Computed values

At the r²SCAN level, hexagonal RbNaLu2O4 in P-6m2 shows a formation energy of -2.99 eV per atom.
At the r²SCAN level, the (10-10) 4H-zinc sulfide surface in P63mc shows a surface energy of 0.64 J/m².